DFT results

LAK run on CoNiSi4 (P4/mmm), +1.5% biaxial strain in the (001) plane finished: density of states within about 0.2 eV of the Fermi level = 0.170 states/eV per atom
LAK run on Ge3Si3N8 (P-6) (remark: doubtful) finished: hole mass (harmonic mean over directions) = 5.834 m_e
PET-MAD-S 1.6 (machine-learned potential) run on ordered Cd0.25Zn0.75Te (Amm2), +0.8% uniaxial strain along [001] finished: volume = 30.2 Å³ per atom
optB88-vdW run on CuCd (Pm-3m), +1% biaxial strain in the (001) plane (remark: doubtful) finished: energy relative to the unstrained cell = 1.121 meV/atom
RPBE run on cubic WO3 finished: bulk modulus = 227 GPa [measured: WO3 (P21/c): bulk modulus 27 GPa]
vdW-DF-C09 run on ordered Zr0.5Ti0.5C (Pmmn) finished: energy of formation = -0.95 eV per atom
r²SCAN run on YInN2 (P4/mmm) (remark: doubtful) finished: density of states within about 0.2 eV of the Fermi level = 0.007 states/eV per atom
TPSS run on ordered TiSn0.5Ge0.5O4 (Cmm2), on the lattice of Si2SnGeO8 finished: calculated band gap = 2.07 eV